Simulation summary

Formula, Space group, System, Functional, Remark, Result
KIrS2, "P-3m1, No. 164", -, DFT-LDA, -, lowest optical phonon at the zone centre (negative if imaginary) 108.5 cm⁻¹
YPtAs, "P6_3mc, No. 186", -, MACE-MPA-0 (machine-learned potential), -, lowest optical phonon at the zone centre (negative if imaginary) 61.57 cm⁻¹
Au2Tl2I3Br5, "P1, No. 1", -, r2SCAN+rVV10, -, lowest optical phonon at the zone centre (negative if imaginary) 24.58 cm⁻¹
Zn3BiI3, Pm, on the lattice of Zn3SbI3, r2SCAN meta-GGA, -, lowest optical phonon at the zone centre (negative if imaginary) 23.46 cm⁻¹
HfMoC, "Fmmm, No. 69", -, DFT (PBEsol), -, lowest optical phonon at the zone centre (negative if imaginary) 104.3 cm⁻¹; electron-phonon coupling constant λ 0.775; electrons' mean free path at 300 K 3.147 nm
SrZrRhAl, "F-43m, No. 216", -, PET-OMat-S (machine-learned potential), -, lowest optical phonon at the zone centre (negative if imaginary) 109.3 cm⁻¹
MnFeAl2, "P4/mmm, No. 123", "(100) biaxial strain, ε = -1%", DFT (PBEsol), -, lowest optical phonon at the zone centre (negative if imaginary) 219.5 cm⁻¹
TaMnIrAl, "F-43m, No. 216", -, DFT-LDA, -, lowest optical phonon at the zone centre (negative if imaginary) 173.6 cm⁻¹
CaNi2Sn2O7, "I4/mmm, No. 139", -, DFT (PBEsol), not the ground state, lowest optical phonon at the zone centre (negative if imaginary) -131.1 cm⁻¹
ThOHCl, "R-3m, No. 166", -, r2SCAN+D3(BJ), -, lowest optical phonon at the zone centre (negative if imaginary) 66.17 cm⁻¹
SnSTe, "C2/m, No. 12", -, rev-vdW-DF2, -, lowest optical phonon at the zone centre (negative if imaginary) 52.02 cm⁻¹
Cd4Hg2STe5, "P3m1, No. 156", "(0001) biaxial strain, ε = +1%", r2SCAN meta-GGA, -, lowest optical phonon at the zone centre (negative if imaginary) 11.39 cm⁻¹